Ni8Si2As (space group C2/m)
functional: DFT-r2SCAN
(ρλ)_max (worst transport axis): 16.2 ×10⁻¹⁶ Ω m²

Pt6AuZn (space group P4/mmm)
functional: DFT-r2SCAN
(ρλ)_max (worst transport axis): 8.15 ×10⁻¹⁶ Ω m²

ZnAuRhTi (space group No. 99)
functional: DFT-r2SCAN
(ρλ)_max (worst transport axis): 14.0 ×10⁻¹⁶ Ω m²

Zn₃Sc₂Y₄C₃ (space group No. 15)
functional: DFT-r2SCAN
(ρλ)_max (worst transport axis): 37.4 ×10⁻¹⁶ Ω m²

InSc₂P (space group No. 166)
functional: DFT-r2SCAN
(ρλ)_max (worst transport axis): 22.9 ×10⁻¹⁶ Ω m²

Ni₄SrGe₆ (space group No. 121)
functional: DFT-r2SCAN
(ρλ)_max (worst transport axis): 18.2 ×10⁻¹⁶ Ω m²

Ge3Te4 (space group R-3m)
functional: r2SCAN+rVV10
(ρλ)_max (worst transport axis): 21.4 ×10⁻¹⁶ Ω m²

Hg₂KRb₃F₉ (space group No. 164)
functional: DFT-r2SCAN
(ρλ)_max (worst transport axis): 332 ×10⁻¹⁶ Ω m²
spin polarisation of the current: -100 %

YAu2Zn2 (space group I4/mmm)
functional: DFT-r2SCAN
(ρλ)_max (worst transport axis): 12.3 ×10⁻¹⁶ Ω m²

InAu₂Ba₄ (space group No. 65)
functional: DFT-r2SCAN
(ρλ)_max (worst transport axis): 29.9 ×10⁻¹⁶ Ω m²

Nb2V2W3 (space group C2/m)
functional: DFT-r2SCAN
(ρλ)_max (worst transport axis): 11.0 ×10⁻¹⁶ Ω m²
spin polarisation of the current: 20 %

Zn₃Sc₄Ge (space group No. 166)
functional: DFT-r2SCAN
(ρλ)_max (worst transport axis): 17.7 ×10⁻¹⁶ Ω m²

IrSr₂P (space group No. 11)
functional: r2SCAN+rVV10
(ρλ)_max (worst transport axis): 645 ×10⁻¹⁶ Ω m²

GaRh₄Ca₂As₃ (space group No. 115)
functional: DFT-r2SCAN
(ρλ)_max (worst transport axis): 32.5 ×10⁻¹⁶ Ω m²

AuSc4N3 (space group P63/mmc)
functional: DFT-r2SCAN
(ρλ)_max (worst transport axis): 48.0 ×10⁻¹⁶ Ω m²
spin polarisation of the current: 1 %

Sn₄PtBa (space group No. 63)
functional: DFT-r2SCAN
(ρλ)_max (worst transport axis): 19.1 ×10⁻¹⁶ Ω m²